Ni3P(110)/Sr4P2O(110) interface by r2SCAN+rVV10 (remark: this method failed a lab check: work of separation) → work of separation 1.17 J/m²
B33 nitinol (space group Cmcm) by DFT-r2SCAN → formation energy -0.40 eV/atom [observed: TiNi (CsCl type, Pm-3m): formation enthalpy -15.9 kcal/mol, or -0.345 eV/atom (298 K)]
TiN(001) on CeO2(110) (fluorite structure) by r2SCAN+rVV10 → spacing 1.96 Å
hexagonal CdS(10-10)/GaAs(111)A interface, coincidence cell 2 by r2SCAN+rVV10 → work of separation 0.884 J/m², shortest distance across 2.35 Å, interface dipole 0.862 eV
ZrRu(100)/InGaAs2(100) [zincblende (110)] interface, coincidence cell 4 by r2SCAN+rVV10 → shortest distance across 2.45 Å, interface dipole -0.609 eV
SrTa2O6(001) with a ZnTe(110) overlayer by r2SCAN+rVV10 with HSE06 band edges → valence offset (film less substrate) 3.07 eV, conduction offset (film less substrate) 0.302 eV
AgInO2(01-12)/HgCdTe2(001) [zincblende (100)] interface by r2SCAN+rVV10 → work of separation 0.560 J/m², shortest distance across 2.41 Å, interface dipole 0.157 eV
lanthanum oxytelluride (space group I4/mmm) by DFT-r2SCAN → magnetic moment 0.00 μB/atom
Cr3C2(001)/Ca2Al2O5(010) interface by r2SCAN+rVV10 (remark: this method failed a lab check: work of separation) → work of separation 2.11 J/m²
rhombohedral MoS2(0001) with a Cu2CdGeTe4(103) overlayer by r2SCAN+rVV10 with HSE06 band edges → valence offset (film less substrate) 0.855 eV, conduction offset (film less substrate) -0.0307 eV
Fm-3m Pd(111) on Cmcm CaAg(010) by r2SCAN+rVV10 → work of separation 2.92 J/m², shortest distance across 2.65 Å, contact potential 2.65 eV
LaSeF(10-14)/tetragonal BaTiO3(100) interface, coincidence cell 4 by r2SCAN+rVV10 → work of separation 1.20 J/m², shortest distance across 2.02 Å, interface dipole -0.402 eV
Ge(111) with a TaSi2 overlayer by r2SCAN with HSE06 band edges → electron barrier 0.606 eV, hole barrier 0.0471 eV
Mo0.25W0.75Se2 on ZrS2 by HSE06 with r2SCAN's spin-orbit shift → calculated lower sheet's gap 1.98 eV, calculated upper sheet's gap 1.74 eV
SiGe (Ge content 75%)/SiGe (Ge content 21.875%) heterojunction, pseudomorphic on Si0.5625Ge0.4375(001) by HSE06 with spin–orbit coupling → electron barrier from the first layer into the second -0.365 eV, hole barrier from the first layer into the second 0.459 eV, calculated first layer's gap 0.817 eV, calculated second layer's gap 0.911 eV
Cu3Ge(001)/ZrNi3(10-10) interface by r2SCAN+rVV10 → work of separation 3.82 J/m², shortest distance across 2.46 Å, contact potential -0.196 eV